Crystal  Case  Theory  Remark  XPS chemical shift ΔEb of the Ga 2p level relative to its mean in the defect-free film [eV]
non-crystalline InGaZnO4 formed by cooling at 3 kelvin per picosecond  Ga atom (with a share of the trapped electrons; neighbours O at 1.90, 1.91 and 1.95 Å; nearest metal In at 2.73 Å; 2.55 Å from the defect) at an O vacancy holding one H (charge -1; as H on metal; the missing O was bonded to 3 Ga; nearest metals Ga at 1.9 Å, Ga at 2.4 Å, Ga at 2.5 Å, Ga at 2.7 Å and Zn at 3.4 Å)  HSE06 ΔSCF on r2SCAN geometries  not checked against measurements; a learned potential made the glass; it may ionize in a larger cell; metals trap two of the electrons, and in HSE06 such forms are almost never as stable as charge +1; without the cell's charged background, about 0.2 eV higher per unit of positive charge  -0.77